Computed values

BeCu2Se4Si (I-42m), Cu monovacancy
functional: r²SCAN with HSE06 band edges
acceptor ionization energy (0/−1): 0.08 eV
(0/−1) charge transition level below the CBM: 1.62 eV

Ca5Ge3O11 (P-1), Ca monovacancy, 2i site at (0.0, 0.03, 0.24)
functional: r²SCAN with HSE06 band edges
(−1/−2) charge transition level above the VBM: 2.01 eV
(−1/−2) charge transition level below the CBM: 3.18 eV

Cu6Hg3As4S12 (R3), Cu vacancy, site 9b at 0.03 0.6 0
functional: hybrid DFT (HSE06)
acceptor ionization energy (0/−1): 0.04 eV
(0/−1) charge transition level below the CBM: 1.21 eV

Ag4Rb2S3 (C2/m), Cl-on-S substitution, 4i site at (0.36, 0, 0.46)
functional: hybrid DFT (HSE06)
(+1/0) charge transition level above the VBM: 0.92 eV
donor ionization energy (+1/0): 0.02 eV

La6O12W (R-3), W interstitial
functional: hybrid DFT (HSE06)
remark: further charges may be stable
(+6/+5) charge transition level above the VBM: 2.19 eV
(+6/+5) charge transition level below the CBM: 2.38 eV
(+5/+4) charge transition level above the VBM: 2.35 eV
(+5/+4) charge transition level below the CBM: 2.22 eV
(+4/+3) charge transition level above the VBM: 2.99 eV
(+4/+3) charge transition level below the CBM: 1.58 eV

Cs2Te2 (Pbam), Te monovacancy
functional: DD-RSH-CAM
acceptor ionization energy (0/−1): 1.83 eV
(0/−1) charge transition level below the CBM: 0.59 eV
(−1/−2) charge transition level above the VBM: 2.01 eV
(−1/−2) charge transition level below the CBM: 0.41 eV

Ba2ZnSb2 (Ibam), Sb vacancy
functional: r²SCAN+rVV10 with HSE06 band edges
remark: further charges may be stable
(+1/0) charge transition level above the VBM: 0.77 eV
donor ionization energy (+1/0): 0.03 eV

MgO (Fm-3m), B-on-Mg substitution paired with an Al-on-Mg substitution
functional: PBE0
remark: Al_Mg–B_Mg(-1) has rearranged away from the named sites; Al_Mg–B_Mg(-3) can rearrange into a lower defect; Al_Mg–B_Mg(-3) has rearranged away from the named sites; the host may rearrange around Al_Mg–B_Mg(-3); some electrons of Al_Mg–B_Mg(-3) may be the host's own; Al_Mg–B_Mg can rearrange into a lower defect
(−1/−3) charge transition level above the VBM: 6.71 eV

w-BN (P63mc), C-on-N substitution
functional: r²SCAN with HSE06 band edges
acceptor ionization energy (0/−1): 1.18 eV
(0/−1) charge transition level below the CBM: 5.36 eV

Cu2Na2S4Zr (C2/m), Zr monovacancy
functional: hybrid DFT (HSE06)
(−2/−3) charge transition level above the VBM: 0.63 eV
(−2/−3) charge transition level below the CBM: 0.11 eV

KNdS2 (R-3m), K monovacancy
functional: hybrid DFT (HSE06)
remark: further charges may be stable; 4f levels left out
(+1/−1) charge transition level above the VBM: 0.57 eV
(+1/−1) charge transition level below the CBM: 2.55 eV

AlO6ScTe (P-31c), F-on-O substitution
functional: r²SCAN with HSE06 band edges
remark: further charges may be stable
(+1/−1) charge transition level above the VBM: 3.60 eV
(+1/−1) charge transition level below the CBM: 1.69 eV

27R-CSi, P-on-Si substitution, Wyckoff position 3a (0, 0, 0.3)
functional: hybrid DFT (HSE06)
(+1/0) charge transition level above the VBM: 2.86 eV
donor ionization energy (+1/0): 0.06 eV
measured: CSi (4H, P63mc): defect level below the conduction band = 0.053 eV (for P, donor, hexagonal site, electrical measurements); CSi (6H, P63mc): defect level below the conduction band = 70 meV (for P, donor, one of two levels)

La2O2(SO4) (C2/c), Mg on La's site
functional: hybrid DFT (HSE06)
(+2/+1) charge transition level above the VBM: 1.01 eV
(+2/+1) charge transition level below the CBM: 5.78 eV
(+1/−1) charge transition level above the VBM: 1.43 eV
(+1/−1) charge transition level below the CBM: 5.37 eV

H4K2Mg (I4/mmm), K-on-Mg antisite
functional: r²SCAN with HSE06 band edges
remark: further charges may be stable
(+1/−1) charge transition level above the VBM: 1.84 eV
(+1/−1) charge transition level below the CBM: 2.67 eV

S2Si (P21/c), Al-on-Si substitution
functional: r²SCAN+rVV10 with HSE06 band edges
remark: further charges may be stable
acceptor ionization energy (0/−1): 1.16 eV
(0/−1) charge transition level below the CBM: 2.92 eV